Calculations on ordered Ge0.75Si0.25O2 (space group P2/m) with PBEsol yield a smallest first-neighbour distance of oxygen of 1.802 Å and a longest O–neighbour distance in the first coordination sphere of 1.927 Å.
Calculations on ordered Sn0.25Si0.75O2 (space group C2) with PBE yield a smallest first-neighbour distance of oxygen of 1.623 Å and a longest O–neighbour distance in the first coordination sphere of 1.641 Å.